Crystal; Theory; Remark; Result
formation of H* and O* from OH* on the Si-terminated PtSi(011) slab (bulk lattice parameters b < a < c); harmonic transition-state theory on RPBE//rev-vdW-DF2; -; "log₁₀ of the forward rate constant kf (s⁻¹) at 200 °C -3.5; log₁₀ of the forward rate constant kf (s⁻¹) at 300 °C -0.7; log₁₀ of the forward rate constant kf (s⁻¹) at 400 °C 1.2"
the reaction Ru(OH)* → RuO* + H* on Ru(10-15); harmonic transition-state theory on rev-vdW-DF2; this method missed its lab check on barriers; "log₁₀ of the forward rate constant kf (s⁻¹) at 200 °C 4.1; log₁₀ of the forward rate constant kf (s⁻¹) at 300 °C 5.7; log₁₀ of the forward rate constant kf (s⁻¹) at 400 °C 6.8; log10 kb (s⁻¹ per site, unit coverages) at 300 °C 1.2"
the reaction CH3C(C)C(C)CH3* → 2 CH3CC* on Ru/Si-terminated CsCl-type RuSi(110); harmonic transition-state theory on rev-vdW-DF2; this method missed its lab check on barriers; "log₁₀ of the forward rate constant kf (s⁻¹) at 200 °C -4.9; log₁₀ of the forward rate constant kf (s⁻¹) at 300 °C -1.5; log₁₀ of the forward rate constant kf (s⁻¹) at 400 °C 0.9; log10 kb (s⁻¹ per site, unit coverages) at 300 °C 4.3"
reaction MoCpN* → Mo(Cp)* + N* on Mo(111); harmonic transition-state theory on rev-vdW-DF2; this method missed its lab check on barriers; "log₁₀ of the forward rate constant kf (s⁻¹) at 200 °C 4.1; log₁₀ of the forward rate constant kf (s⁻¹) at 300 °C 5.7; log₁₀ of the forward rate constant kf (s⁻¹) at 400 °C 6.8; log10 kb (s⁻¹ per site, unit coverages) at 300 °C 2.1"
bond cleavage in SiClCH3* yielding CH3* and SiCl* on a hexagonal MoSi2(10-11) surface terminated by Si atoms; harmonic transition-state theory on RPBE//rev-vdW-DF2; -; "log₁₀ of the forward rate constant kf (s⁻¹) at 200 °C 0.1; log₁₀ of the forward rate constant kf (s⁻¹) at 300 °C 2.3; log₁₀ of the forward rate constant kf (s⁻¹) at 400 °C 3.8; log10 kb (s⁻¹ per site, unit coverages) at 300 °C 0.1"
cyclo[CCCH2CH2CHCHCH2CH]* → cyclo[CCCH2CH2CCHCH2CH]* + H* on Rh(211); harmonic transition-state theory on RPBE//rev-vdW-DF2; -; "log₁₀ of the forward rate constant kf (s⁻¹) at 200 °C 4.9; log₁₀ of the forward rate constant kf (s⁻¹) at 300 °C 6.4; log₁₀ of the forward rate constant kf (s⁻¹) at 400 °C 7.5; log10 kb (s⁻¹ per site, unit coverages) at 300 °C 8.9"
the reaction IrO(MeCp)* → IrO* + (MeCp)* on Ir(111); harmonic transition-state theory on RPBE//rev-vdW-DF2; "the path may rise further; only an estimate, as no saddle converged"; "log₁₀ of the forward rate constant kf (s⁻¹) at 200 °C 7.8; log₁₀ of the forward rate constant kf (s⁻¹) at 300 °C 8.9; log₁₀ of the forward rate constant kf (s⁻¹) at 400 °C 9.8; log10 kb (s⁻¹ per site, unit coverages) at 300 °C 3.4"
SiBr3CH3* → SiBr2CH3* + Br* on W(110); harmonic transition-state theory on RPBE//rev-vdW-DF2; the reactant is unbound in this method, so this means little; "log₁₀ of the forward rate constant kf (s⁻¹) at 200 °C 11.8; log₁₀ of the forward rate constant kf (s⁻¹) at 300 °C 12.0; log₁₀ of the forward rate constant kf (s⁻¹) at 400 °C 12.1"
elementary step CH2C(C)CH2* → CH2CCH2* + C* on Al-terminated θ-phase CuAl2(001); harmonic transition-state theory on r2SCAN+rVV10//rev-vdW-DF2; "the same calculation in rev-vdW-DF2 missed its lab check on barriers; the surface itself rearranges; the saddle has no imaginary mode on a rigid slab; a much lower path may exist"; "log₁₀ of the forward rate constant kf (s⁻¹) at 200 °C -6.3; log₁₀ of the forward rate constant kf (s⁻¹) at 300 °C -2.9; log₁₀ of the forward rate constant kf (s⁻¹) at 400 °C -0.5"
CH2NH2(ads) → CH2(ads) + NH2(ads) on mixed-terminated (Al/Sc) Al3Sc(111); harmonic transition-state theory on optB88-vdW//rev-vdW-DF2; the same calculation in rev-vdW-DF2 missed its lab check on barriers; "log₁₀ of the forward rate constant kf (s⁻¹) at 200 °C 2.4; log₁₀ of the forward rate constant kf (s⁻¹) at 300 °C 4.3; log₁₀ of the forward rate constant kf (s⁻¹) at 400 °C 5.6; log10 kb (s⁻¹ per site, unit coverages) at 300 °C -6.3"
*TiI3 → *TiI2 + *I on C54-TiSi2(111) (Si-terminated); harmonic transition-state theory on optB88-vdW//rev-vdW-DF2; the same calculation in rev-vdW-DF2 missed its lab check on barriers; "log₁₀ of the forward rate constant kf (s⁻¹) at 200 °C 9.4; log₁₀ of the forward rate constant kf (s⁻¹) at 300 °C 9.9; log₁₀ of the forward rate constant kf (s⁻¹) at 400 °C 10.2; log10 kb (s⁻¹ per site, unit coverages) at 300 °C 10.4"
CH2C(CH2)O* → CH2C(CH)O* + H* on Cu(111); harmonic transition-state theory on optB88-vdW//rev-vdW-DF2; the same calculation in rev-vdW-DF2 missed its lab check on barriers; "log₁₀ of the forward rate constant kf (s⁻¹) at 200 °C -4.1; log₁₀ of the forward rate constant kf (s⁻¹) at 300 °C -1.2; log₁₀ of the forward rate constant kf (s⁻¹) at 400 °C 0.9; log10 kb (s⁻¹ per site, unit coverages) at 300 °C 7.8"